Computed values

## Gd(NO3)3·6H2O [P-1]
r²SCAN+SOC results
anisotropy constant K: 0.040 MJ/m³
magnetic anisotropy energy (MAE): 0.074 meV per magnetic atom

## Ga2GeTe [I-42d], V_Te center
HSE06 results
trap level Et − Ev (2+/0): 0.30 eV
trap depth Ec − Et (2+/0): 0.83 eV

## HfMoO4 (hafnium molybdenum oxide) [I4_1/amd]
r²SCAN+SOC results
m_orb(Mo) for M ∥ c: -0.069 μ_B
m_orb(O) for M ∥ c: 0.002 μ_B
orbital moment per Mo atom (M ∥ a): -0.067 μ_B
orbital moment per O atom (M ∥ a): 0.002 μ_B

## alpha-quartz GeO2 [P3121], F on O's site next to P on Ge's site
r2SCAN results
association energy ((F_O–P_Ge)^{••} from F_O^{•} + P_Ge^{•}, > 0 is attractive): -0.54 eV